{"formula": "CsCuO", "sg": "#63", "case": "temperature: 300, bands: hse06, carriers: holes, doping: 19", "xc": "strained cells' stresses (r2SCAN+U)", "longitudinal modulus, as AMSET was given it [GPa]": 33}
{"formula": "Tl2ZnSiTe4", "sg": "#121", "case": "temperature: 900, bands: hse06, carriers: holes, doping: 19", "xc": "strained cells' stresses (r2SCAN)", "longitudinal modulus, as AMSET was given it [GPa]": 43}
{"formula": "KSnSb", "sg": "P63mc", "case": "temperature: 600, bands: hse06, carriers: electrons, doping: 19", "xc": "strained cells' stresses (r2SCAN)", "longitudinal modulus, as AMSET was given it [GPa]": 44}
{"formula": "In2Te4S", "sg": "#2", "case": "temperature: 300, bands: hse06, carriers: electrons, doping: 19", "xc": "strained cells' stresses (r2SCAN+rVV10)", "longitudinal modulus, as AMSET was given it [GPa]": 35}
{"formula": "MgAs2P2", "sg": "P41212", "case": "temperature: 900, bands: hse06, carriers: electrons, doping: 19", "xc": "strained cells' stresses (r2SCAN+rVV10)", "longitudinal modulus, as AMSET was given it [GPa]": 108}
{"formula": "Sb2Te3", "sg": "P-3m1", "case": "temperature: 600, bands: hse06, carriers: holes, doping: 19", "xc": "strained cells' stresses (r2SCAN+rVV10)", "longitudinal modulus, as AMSET was given it [GPa]": 51}
{"formula": "Bi2OSe2", "sg": "#129", "case": "temperature: 600, bands: hse06, carriers: electrons, doping: 19", "xc": "strained cells' stresses (r2SCAN+rVV10)", "longitudinal modulus, as AMSET was given it [GPa]": 97}
{"formula": "TlYO2", "sg": "#166", "case": "temperature: 300, carriers: electrons, doping: 19", "xc": "strained cells' stresses (r2SCAN+rVV10)", "longitudinal modulus, as AMSET was given it [GPa]": 156}